* CsAgCuCl4 [P21/m, monoclinic]: r2SCAN+U+rVV10 field gradient Vzz (Cu) 19.8 ×10²¹ V/m², field gradient's asymmetry (Cu) 0.47, quadrupole coupling size (Cu) 106 MHz, highest NQR line (Cu) 54.6 MHz